Computed values

Q: What does DFT-r2SCAN give for PrPmO2(O2) in Cm?
A: The valence-band separation Ev1 − Ev2 is 0.41 eV.

Q: What does DFT-r2SCAN give for Zr2Mo2C3 in C2/m?
A: The CIE L* is 77, the CIE 1976 a* coordinate is -1, the b* value is 5 and the CIELAB chroma C* is 5.

Task: estimate the DFT-r2SCAN result for tetragonal La2Ir4GaSi3 in P-4m2.
Answer: 5d-projected electron count per La site in the occupied bands 2.2, mean energy of the filled lanthanum 5d states measured from the Fermi level -3.07 eV, 4f-projected electron count per La site in the occupied bands 0.2, mean energy of the filled lanthanum 4f states measured from the Fermi level -2.18 eV, 5d-projected electron count per Ir site in the occupied bands 8.1 and mean energy of the filled iridium 5d states measured from the Fermi level -3.20 eV

Task: estimate the DFT-r2SCAN result for RbAg2F4 in C2/c.
Answer: maximum spin moment within an atomic sphere 0.49 μ_B and energy by which the best altermagnetic configuration is favored over the best non-altermagnetic one -6.3 meV per magnetic atom